| Crystal | Case | Method | Remark | Transition level ε(0/-) measured from the VBM [eV] |
|---|---|---|---|---|
| 2H-tungsten(IV) sulfide | C substituting for W | G₀W₀@r²SCAN + r²SCAN+rVV10 relaxation energies | not converged with the cell's size; not checked against measurements | 0.65 |